DFT results

Formula	Space group	Functional	Interband ε2 (3 eV)	Interband ε2 (5 eV)
iron nickel germanide (Fe12NiGe3)	Pm-3m	DFT-r2SCAN	12	6.8
Y3PN5	I4/mcm	DFT-r2SCAN	0.74	6.0